Compound & Space group & Functional & Remark & Result \\
\hline
Be11 Cu2 Mn3 & Pm$\bar{3}$m & r2SCAN meta-GGA & - & maximum local magnetic moment 2.91 μ_B; J$_s$ 0.69 T; spin polarization ratio at the Fermi energy (absolute value) 13 %; energetic preference for ferromagnetism over the lowest-lying alternative ordering 92 meV per magnetic atom \\
Sb3 Sr3 V1 & Cmce & HSE06 hybrid DFT & the magnetic order is undecided & maximum local magnetic moment 2.20 μ_B; J$_s$ 0.05 T; energetic preference for ferromagnetism over the lowest-lying alternative ordering -42 meV per magnetic atom \\
Cr1 F3 O3 V2 & Pmn2$_1$ & r²SCAN+U & - & maximum local magnetic moment 2.44 μ_B; J$_s$ 0.84 T; energetic preference for ferromagnetism over the lowest-lying alternative ordering 30 meV per magnetic atom \\
CuTaTe3 & P2/m & r2SCAN meta-GGA & - & maximum local magnetic moment 0.45 μ_B; J$_s$ 0.00 T; spin polarization ratio at the Fermi energy (absolute value) 0.00 %; energetic preference for ferromagnetism over the lowest-lying alternative ordering -28.9 meV per magnetic atom \\
Bi1 Cd1 Fe1 O6 Sr1 & P2$_1$ & r²SCAN+U & - & maximum local magnetic moment 3.95 μ_B; J$_s$ 0.00 T; energetic preference for ferromagnetism over the lowest-lying alternative ordering -54 meV per magnetic atom \\
Mn1 Nb1 S2 & R3m & r²SCAN+rVV10 & the magnetic order is undecided & maximum local magnetic moment 3.87 μ_B; J$_s$ 0.00 T; spin polarization ratio at the Fermi energy (absolute value) 0.00 %; energetic preference for ferromagnetism over the lowest-lying alternative ordering -3 meV per magnetic atom \\
Cr2 Ge1 Sn1 & Pmma & r2SCAN meta-GGA & - & maximum local magnetic moment 2.90 μ_B; J$_s$ 0.00 T; spin polarization ratio at the Fermi energy (absolute value) 0.00 % \\
O4 V3 & P2/c & r²SCAN+U & - & maximum local magnetic moment 2.05 μ_B; J$_s$ 0.00 T; energetic preference for ferromagnetism over the lowest-lying alternative ordering -93 meV per magnetic atom \\